DFT results

We ran r²SCAN on a H interstitial defect adjacent to the O self-interstitial in m-HfO₂ (charge +1, at a 3-fold site of O, C1 symmetry, local vibrational mode: the 3rd highest of 4, mainly a stretch of O-O) (remark: its lab check passed, but had no case like this) and found that its change in harmonic vibrational frequency upon ¹⁸O labeling of the ¹⁶O atom of the defect is -24.8 cm⁻¹ and its change in harmonic vibrational wavenumber when one ¹⁶O located 1.49 Å from the defect's oxygen is replaced by ¹⁸O is -24.4 cm⁻¹.
When a B-for-Si substitution adjacent to a H interstitial defect in β-Si₃N₄ (charge 0, C1 symmetry, local vibrational mode: the 2nd highest of 4, a bend or wag of H across its bond to N) is calculated with r²SCAN, the ¹¹B→¹⁰B isotope shift of the harmonic frequency for the defect's B atom is 4.2 cm⁻¹ and the harmonic ¹⁴N → ¹⁵N isotope shift for an N atom 1.01 Å from the defect H atom is -7.5 cm⁻¹.
We ran r²SCAN on interstitial Si in 4H-SiC in P63mc (4H polytype, charge -2, C1 symmetry, local vibrational mode: the 4th highest of 4 found about its light atoms, mostly of atoms other than the defect's Si, in a phonon gap) (remark: its lab check passed, but had no case like this; further local modes may be missing) and found that its ²⁸Si→³⁰Si isotope shift of the harmonic frequency for the defect's Si atom is -1.1 cm⁻¹.
We ran r²SCAN on a Sc-for-Hf substitution adjacent to a H interstitial defect in ordered Hf₀.₅Zr₀.₅O₂ in No. 7 (polar orthorhombic phase, Hf and Zr in alternate (001) planes, charge -2, C1 symmetry, local vibrational mode: the highest of 3) and found that its H→D isotope shift of the defect's harmonic vibrational frequency is -440.8 cm⁻¹ and its harmonic isotopic frequency ratio ω_H/ωD (D substituted for the H atom of the defect) is 1.399.